DFT results

r²SCAN run on tetragonal Ra2RhH4 [I4/mmm, #139] finished: r2SCAN electron-phonon resistivity at 300 K in the lowest-resistivity direction = 13.83 μΩ·cm, resistivity anisotropy ρ_max/ρ_min (r2SCAN) = 6.34, electrical resistivity due to phonon scattering at 77 K, calculated with Ziman's formula and the r2SCAN functional = 3.80 μΩ·cm, phonon-limited (1/ρ)(dρ/dT) at T = 300 K from r2SCAN = 0.393 % per K, Drude relaxation time at 300 K (r2SCAN) = 23.8 fs, r2SCAN plasma frequency = 3.27 eV
r²SCAN run on BaCa2TiO5 [Immm] finished: magnetic moment = 0.00 μB per atom
DD-r²SCANH with spin-orbit coupling run on Y2MgSe4 [Fd-3m] finished: calculated band gap E_g = 2.64 eV
r²SCAN run on rhombohedral Sr6GaGe [R-3, #148] finished: mean atomic volume = 48.2 Å³/atom